Simulation summary

tetragonal YB4 in No. 127, indium-for-yttrium substitution, sublattice concentration 1/8 by GGA-PBEsol (remark: doubtful: the result may have an error that comes from the set-up or the analysis) -> doped-site bond distance d_avg, averaged over the 18 nearest neighbours 2.908 Å